Calculated properties

Task: estimate the MACE-MPA-0 (machine-learned potential) result for Rh3Co5 in Pmm2.
Answer: volume per atom 12 Å3/atom